First-principles data

Q: What does hybrid DFT (HSE06) give for a (101) slab of Co$_{4}$LaCaGe$_{4}$ (P4/mmm, tetragonal) (14.8 Å thick layer)?
A: The work function is 4.3 eV.

Task: estimate the DFT (PBEsol) result for GaLa$_{2}$N$_{3}$ (C2/c, monoclinic).
Answer: E$_{form}$ -1.2 eV/atom

Q: What does DFT (PBEsol) give for RhLaSb$_{2}$ (P4/nmm, tetragonal)?
A: The volume is 24 Å3/atom.

Task: estimate the SOGGA result for a (100) slab of CuSr$_{2}$Ge$_{2}$O$_{7}$ (P$\bar{4}$2$_{1}$m, tetragonal) (8.3 Å thick layer) (remark: doubtful: it includes the strain energy of another functional's geometry).
Answer: surface energy per unit area 1.5 J m⁻²

Task: estimate the DFT (r2SCAN) result for the (010) surface of CoSn4 (Ccce) (23.0 Å film) (remark: doubtful: this method may have relaxed the cell to another structure than the given one).
Answer: work function 4.5 eV

Q: What does DD-r2SCANH give for YSrF$_{5}$ (C2/c, monoclinic)?
A: The calculated largest E$_{g}$ near the Fermi energy is 12.59 eV and the calculated energy of the lowest unoccupied state relative to the highest occupied state is 12.59 eV.

Task: estimate the hybrid DFT (HSE06) result for an I substitutional on Te in Cs$_{6}$OTe$_{2}$ (P$\bar{3}$, trigonal) (1 out of 6).
Answer: calculated largest E$_{g}$ near the Fermi energy 2.041 eV and max. atomic spin moment m$_{s}$ 0.006 Bohr magnetons

Q: What does hybrid DFT (HSE06) give for a neutral Cr-on-Pd antisite in a sheet of Pd$_{2}$CrO$_{6}$ (cell size N$_{atoms}$ = 27) (remark: doubtful)?
A: The calculated largest E$_{g}$ near the Fermi energy is 1.776 eV.

Task: estimate the DFT (PBEsol) result for ZrHf$_{2}$N$_{2}$ (R3m, rhombohedral).
Answer: incompressibility 201 GPa

Q: What does PET-MAD-S 1.6 (machine-learned potential) give for the (110) surface of TiNb2C2 (C2/c) (8.9 Å film)?
A: The surface energy per unit area is 3.3 J m⁻².

Q: What does HSE12 give for a (110) slab of AuNiPd$_{2}$ (P4/mmm, tetragonal) (5.9 Å thick layer)?
A: The calculated bandgap energy is 0.0 eV.

Q: What does optB86b-vdW give for Hf$_{2}$Se (P6$_{3}$/mmc, hexagonal) (remark: doubtful: it includes the strain energy of another functional's geometry)?
A: The E$_{form}$ is -0.8 eV/atom.

Q: What does PET-MAD-S 1.6+D3(BJ) (machine-learned potential) give for HgCd$_{3}$S$_{2}$Te$_{2}$ (P3m1, trigonal)?
A: The volume is 30 Å3/atom.

Task: estimate the hybrid DFT (HSE06) result for a (001) slab of ZrSc$_{2}$N$_{3}$ (Immm, orthorhombic) (4.8 Å thick layer).
Answer: calculated bandgap energy 0.0 eV

Q: What does DFT (r2SCAN) give for a (100) slab of Al$_{3}$Cu$_{4}$Ir$_{3}$ (P2/m, monoclinic) (5.6 Å thick layer)?
A: The work function is 4.6 eV.

Task: estimate the r2SCANh result for chalcopyrite InCuTe$_{2}$.
Answer: calculated largest E$_{g}$ near the Fermi energy 0.959 eV and calculated energy of the lowest unoccupied state relative to the highest occupied state 0.959 eV
In the lab, it shows a band gap of 0.96 eV (approximate).

Q: What does PET-MAD-S 1.6 (machine-learned potential) give for a neutral Si monovacancy (8-fold site) in Nb$_{5}$Si$_{4}$ (P6$_{3}$/mcm, hexagonal) (supercell of 36 atoms, under niobium-rich conditions)?
A: The defect formation enthalpy ΔH$_{f}$ is -1.3 eV.

Task: estimate the HSE06+D3(BJ) result for a neutral Se monovacancy (site 4 of 4) in Pt$_{3}$TaS$_{4}$Se$_{4}$ (P3m1, trigonal) (relative to the pure elements, supercell of 36 atoms) (remark: doubtful: it includes the strain energy of another functional's geometry).
Answer: defect formation enthalpy ΔH$_{f}$ 2.4 eV

Task: estimate the hybrid DFT (HSE06) result for a (001) slab of orthorhombic FeYO$_{3}$ (Pnma, orthorhombic) (10.3 Å thick layer) (remark: doubtful: the run may have ended in a false, metastable or unconverged electronic or spin state).
Answer: VBM depth below vacuum 4.8 eV

Q: What does DFT (PBEsol) give for a (001) film of Ir2NiGe4 (about 11 Å thick (on the ordered crystal's own axes), with Ru for the outermost Ir)?
A: The work function is 4.5 eV.

Task: estimate the hybrid DFT (HSE06) result for a (110) slab of Pt$_{5}$Rh (P4/mmm, tetragonal) (7.8 Å thick layer).
Answer: work function 5.6 eV

Task: estimate the hybrid DFT (HSE06) result for ReCaBa$_{2}$O$_{6}$ (Fm$\bar{3}$m, cubic).
Answer: density of states N(E) averaged over approximately E$_{F}$ ± 0.4 eV 0.428 states/eV per atom

Task: estimate the hybrid DFT (HSE06) result for O substituting for S (site 3 of 3) in Cu2SiS3 (Fdd2) (1 in 12).
Answer: substitution energy -2.2 eV

Task: estimate the hybrid DFT (HSE06) result for Cu$_{2}$AgPS$_{4}$ (Pmn2$_{1}$, orthorhombic).
Answer: calculated largest E$_{g}$ near the Fermi energy 2.480 eV and calculated energy of the lowest unoccupied state relative to the highest occupied state 2.480 eV

Task: estimate the DFT (r2SCAN) result for a Ba substitutional on Sr in IrSr$_{3}$LiO$_{6}$ (R$\bar{3}$c, rhombohedral) (1 out of 12).
Answer: total magnetization of the cell 8 Bohr magnetons and max. atomic spin moment m$_{s}$ 0.960 Bohr magnetons

Task: estimate the HISS result for a (10$\bar{1}$1) slab of Ni$_{6}$Ti$_{7}$ (R$\bar{3}$m, rhombohedral) (4.1 Å thick layer) (remark: doubtful: it includes the strain energy of another functional's geometry).
Answer: surface energy per unit area 2.4 J m⁻²

Q: What does DFT (PBEsol) give for a (10$\bar{1}$1) slab of Ca$_{3}$N$_{2}$ (P$\bar{3}$m1, trigonal) (17.8 Å thick layer)?
A: The surface energy per unit area is 0.7 J m⁻².

Task: estimate the hybrid DFT (HSE06) result for a neutral Sb vacancy in Ta2NbSb (P42/mmc) (32-atom cell).
Answer: density of states N(E) averaged over approximately E$_{F}$ ± 0.4 eV 0.616 states/eV per atom

Task: estimate the LAK result for a (100) slab of Hg$_{3}$SSe$_{2}$ (Cmc2$_{1}$, orthorhombic) (19.2 Å thick layer).
Answer: EA 5.1 eV

Task: estimate the DFT (r2SCAN) result for an As substitutional on Si (next to 4 Ir and 1 Si) in RhIr$_{3}$La$_{2}$Si$_{4}$ (C222, orthorhombic) (1 out of 12).
Answer: substitution energy 0.7 eV

Task: estimate the hybrid DFT (HSE06) result for neutral H in an interstitial position in InLaO (P4/nmm, tetragonal) (cell size N$_{atoms}$ = 24).
Answer: density of states N(E) averaged over approximately E$_{F}$ ± 0.4 eV 0.321 states/eV per atom

Task: estimate the hybrid DFT (HSE06) result for a (110) slab of chalcopyrite In$_{0.5}$Ga$_{0.5}$As (6.2 Å thick layer).
Answer: calculated bandgap energy 1.0 eV
Experimentally, bulk In0.5Ga0.5As (alloy, F-43m) has a band gap of 0.75 eV.